[DFT (LDA)] tetragonal CrTiHfN₃(110) slab [I4mm, No. 107], slab thickness = 6.5 Å (remark: doubtful: it includes the strain energy of another functional's geometry): surface energy γ = 1.70 J/m2
[DFT-PBEsol] Si3CGe2 [P3m1], (11-20) surface, 5.4 Å film: vacuum work function = 4.86 eV
[HSE06@PBE] θ-aluminum(III) oxide(100) slab [C2/m, No. 12], slab thickness = 22.9 Å: ionization energy = 8.15 eV
[DFT-PBE] hexagonal BaSrAu₁₀ [P6/mmm, No. 191] (remark: doubtful: it includes the strain energy of another functional's geometry): ΔH_f = -0.43 eV/atom
[PBE+D3(BJ)] MoSSe [P-3m1], sheet, 2 layers: CBM depth below vacuum = 4.59 eV
[DFT-PBE] HfTi5N6 [C2/m], (100) surface, 6.5 Å film: DOS within ~0.2 eV of E_F = 0.380 states/eV per atom
[HSE06@PBE] rutile GeO2 [P42/mnm], (001) surface, 7.2 Å film: computed E_gap = 2.32 eV [experiment: bulk GeO2 (rutile, P42/mnm): band gap 4.68 eV]
[PET-OMat-S (machine-learned potential)] Ga4PAs2Sb [Cm]: Hill shear modulus = 36.80 GPa, E_Hill = 90.93 GPa, ν (Hill average) = 0.235, Vickers hardness predicted by an empirical model = 5.558 GPa, polycrystalline P-wave velocity = 4.649 km s⁻¹, polycrystalline transverse sound velocity = 2.735 km s⁻¹
[DFT-PBEsol] CoAu [P4/mmm]: D_calc = 15.37 g/cc, average nearest-neighbor distance = 2.679 Å, average bond length from Au to its 12 closest atoms = 2.695 Å, average bond length from Co to its 12 closest atoms = 2.695 Å
[r2SCAN+rVV10] orthorhombic Ta₂NbSi₆(001) slab [C222, No. 21], slab thickness = 13.2 Å (remark: doubtful: it includes the strain energy of another functional's geometry): surface energy γ = 2.82 J/m2
[DFT-PBEsol] hexagonal LiCdC₁₂ [P6/mmm, No. 191], Hg incorporated on the Cd sublattice (Hg_Cd), sublattice concentration 1/4: DOS within ~0.4 eV of E_F = 0.130 states/eV per atom
[DFT-PBE] Nb4BCP2 [P-3m1], neutral C vacancy, 32-atom cell: DOS within ~0.4 eV of E_F = 0.341 states/eV per atom